rhombohedral CuNi5Sb2 (R-3m, No. 166) / PET-OMat-S (machine-learned potential) / E_f -0.09 eV atom⁻¹
rhombohedral AlHf3Mn4 (R-3m, No. 166) / DFT (PBEsol) / E_f -0.16 eV atom⁻¹
rhombohedral As7In8Sb (R3, No. 146) / DFT (r2SCAN) / E_f -0.25 eV atom⁻¹
tetragonal Cs2H4Mg (I4/mmm, No. 139) / MACE-MPA-0 (machine-learned potential) / E_f -0.29 eV atom⁻¹
trigonal Li2P2Sn (P-3m1, No. 164) / hybrid DFT (HSE06) (remark: doubtful: it includes the strain energy of another functional's geometry) / E_f -0.32 eV atom⁻¹
trigonal Hf3N4Y2 (P-3m1, No. 164) / PET-OMat-S (machine-learned potential) / E_f -1.65 eV atom⁻¹
Ir3AgCu2Al2 (Pmmm) / hybrid DFT (HSE06) / E_f -0.37 eV atom⁻¹
tetragonal In5Sn3 (P4/mmm, No. 123) / DFT (LDA) / E_f 0.01 eV atom⁻¹